r²SCAN gives a Zn atom (bonded to 4 O; 3.77 Å from the defect) at interstitial H (charge -1; as H on metal; nearest metals Ga at 1.6 Å, Zn at 2.0 Å, Ga at 2.6 Å, Zn at 3.1 Å and In at 3.2 Å) in a-InGaZnO4 (low density, 5.53 g/cc) (remark: such values missed their lab check; a learned potential made the glass; usually not the lowest form at this charge) a ⁶⁷Zn quadrupole coupling constant (C_Q) of 14.0 MHz and a η_Q of 0.52.
HSE06 on r2SCAN geometries predicts that a Zn atom (bonded to 4 O; 3.60 Å from the defect) at an O vacancy holding one H (charge +1; as H on metal; the missing O was bonded to 2 In and 1 Zn; nearest metals Zn at 1.8 Å, In at 2.1 Å, Zn at 2.7 Å, In at 2.7 Å and Zn at 2.9 Å) in amorphous In-Zn oxide (In:Zn = 1:3) (remark: such values missed their lab check; a learned potential made the glass; includes a lasting rearrangement of the glass) has a ⁶⁷Zn quadrupole coupling constant (C_Q) of -15.0 MHz.
r2SCAN with semicore states gives a Zn atom (bonded to 4 O at 1.92 to 2.10 Å) in amorphous 5:1:6 indium-gallium-zinc oxide (defect-free, melt-quenched sample 4) (remark: such values missed their lab check; a learned potential made the glass) a ⁶⁷Zn quadrupole coupling constant (C_Q) of 26.8 MHz.
r2SCAN with semicore states gives a Zn atom (bonded to 4 O at 1.94 to 2.05 Å) in amorphous 1:1:4 indium-gallium-zinc oxide (defect-free, melt-quenched sample 3) (remark: such values missed their lab check; a learned potential made the glass) a ⁶⁷Zn quadrupole coupling constant (C_Q) of -20.9 MHz.
r²SCAN gives a Zn atom (bonded to 4 O; 2.51 Å from the defect) at interstitial H (charge -1; as a hydroxyl; nearest metals Zn at 2.5 Å, Zn at 2.6 Å, In at 2.7 Å, Ga at 3.0 Å and Zn at 3.0 Å) in amorphous 1:3:6 indium-gallium-zinc oxide (remark: such values missed their lab check; a learned potential made the glass; it may ionize in a larger cell; metals trap two of the electrons, and in HSE06 such forms are almost never as stable as charge +1; includes a lasting rearrangement of the glass) a ⁶⁷Zn quadrupole coupling constant (C_Q) of 26.0 MHz and a η_Q of 0.79.
LAK on r2SCAN geometries gives a Zn atom (bonded to 4 O at 1.91 to 2.23 Å) in amorphous 1:1:2 indium-gallium-zinc oxide (defect-free, melt-quenched sample 1) (remark: such values missed their lab check; a learned potential made the glass) a ⁶⁷Zn quadrupole coupling constant (C_Q) of 31.9 MHz.
LAK on r2SCAN geometries gives a Zn atom (bonded to 4 O at 1.92 to 1.99 Å) in amorphous In-Ga-Zn oxide (In:Ga:Zn = 3:1:2) (defect-free, quenched sample 7) (remark: such values missed their lab check; a learned potential made the glass) a ⁶⁷Zn quadrupole coupling constant (C_Q) of 9.2 MHz.
HSE06 on r2SCAN geometries predicts that a Zn atom (bonded to 4 O; 3.81 Å from the defect) at interstitial H (charge -1; as a hydroxyl; nearest metals Zn at 2.6 Å, In at 2.7 Å, In at 2.8 Å, In at 3.0 Å and Ga at 3.2 Å) in amorphous 2:2:1 indium-gallium-zinc oxide (remark: such values missed their lab check; a learned potential made the glass; metals trap two of the electrons, and in HSE06 such forms are almost never as stable as charge +1; includes a lasting rearrangement of the glass; the sign means little, as η is near 1) has a ⁶⁷Zn quadrupole coupling constant (C_Q) of 10.3 MHz.
r2SCAN with semicore states gives a Zn atom (bonded to 5 O at 2.00 to 2.17 Å) in amorphous gallium-zinc oxide (1:2 Ga:Zn) (defect-free, melt-quenched sample 2) (remark: such values missed their lab check; a learned potential made the glass) a ⁶⁷Zn quadrupole coupling constant (C_Q) of 27.4 MHz.
r²SCAN gives a Zn atom (bonded to 4 O at 1.95 to 2.27 Å) in amorphous indium-zinc oxide (1:1 In:Zn) (defect-free, melt-quenched sample 4) (remark: such values missed their lab check; a learned potential made the glass) a ⁶⁷Zn quadrupole coupling constant (C_Q) of 27.1 MHz and a η_Q of 0.42.
LAK on r2SCAN geometries gives a Zn atom (bonded to 4 O; 2.78 Å from the defect) at interstitial H (charge -1; as a hydroxyl; nearest metals In at 2.6 Å, In at 2.8 Å, Zn at 2.8 Å, In at 2.9 Å and Zn at 3.0 Å) in amorphous 4:2:3 indium-gallium-zinc oxide (remark: such values missed their lab check; a learned potential made the glass; it may ionize in a larger cell; metals trap two of the electrons, and in HSE06 such forms are almost never as stable as charge +1; the sign means little, as η is near 1) a ⁶⁷Zn quadrupole coupling constant (C_Q) of 20.0 MHz.
LAK on r2SCAN geometries gives a Zn atom (bonded to 3 O; to 4 O without the defect; 1.81 Å from the defect) at an O vacancy (charge 0; the missing O was bonded to 1 Ga and 2 Zn; nearest metals Ga at 1.6 Å, Zn at 1.7 Å, Zn at 1.8 Å, In at 3.0 Å and Ga at 3.4 Å) in amorphous 5:1:3 indium-gallium-zinc oxide (remark: such values missed their lab check; a learned potential made the glass) a ⁶⁷Zn quadrupole coupling constant (C_Q) of -24.5 MHz.